Computed values

The etch step (*C)3SiH + H(g) → (*C)2SiH2 + *C• (H• breaking the Si-C back bond, from the Si side) on 4H-SiC(0001) with a single hydrogen atom chemisorbed on each first-layer Si atom (0.98 nm² cell) was studied in r2SCAN+rVV10 (remark: on the hexagonally stacked one of this polytype's two terraces), where its length of the new Si-H bond in the product equals 1.50 Å.
Within r2SCAN+rVV10, the etch step (*Si)SiF3 + HF(g) → *SiH + SiF4(g) (HF breaking the last Si-Si back bond; once the site has reacted with 2 HF) on slab of Si(110) whose top-layer atoms are each capped with one H (1.25 nm² cell) (remark: may include the relief of strain in an etched pit) is found to have a length of the new Si-H bond in the product of 1.49 Å.
Within r2SCAN+rVV10, the etch step (*Si)GeH3 → *SiH + GeH2(g) (GeH2 leaving; once the site has reacted with 2 H2) on (100)-oriented Si0.5Ge0.5 with a 2×1 surface whose dimer atoms each carry one H (at the Ge that starts bonded to H at 1.53, H at 1.53, H at 1.54 and Si at 2.39 Å, whose 1.53 Å bond breaks, whose 2.39 Å bond breaks, 1.22 nm² cell) (remark: may include the relief of strain in an etched pit; one random arrangement of the alloy) is found to have a length of the new Si-H bond in the product of 1.49 Å.
Within r2SCAN+rVV10, the etch step (*O)2SiF2 + H2(g) → (*O)SiHF2 + *OH (H2 breaking the Si-O back bond; once the site has reacted with 1 HF) on (101)-oriented α-cristobalite SiO2 with 4.9 single surface silanol groups per square nanometer (1.63 nm² cell) is found to have a length of the new Si-H bond in the product of 1.45 Å and a length of the new O-H bond in the product of 0.96 Å.